Computed values

## amorphous SiO2 with 4.1 OH per nm², reaction Ru(tmm)(CO)3 → Ru(tmm)(CO)2* + CO (Ru(tmm)(CO)3 = tricarbonyl(trimethylenemethane)ruthenium) at a full inhibitor layer of (dimethylamino)trimethylsilane (bound by SiMe3(NMe2) + H* → SiC3H9* + C2H7N; 2.8 per nm²), less one molecule per cell,, 1.45 nm² cell
optB88-vdW//r²SCAN+rVV10 results
remark: not checked against measurements; one patch of a glass that a learned potential made; the slab has a lower form
transition-state energy (relative to the separated reactants): 1.00 eV
activation barrier (from the adsorbed state): 1.85 eV
shift of the transition-state energy by the inhibitor (inhibited less uninhibited surface, each at its best site): 0.29 eV
reaction energy (from the separated reactants to the adsorbed products): 0.58 eV
reaction energy (from the separated reactants to the separated products): 0.91 eV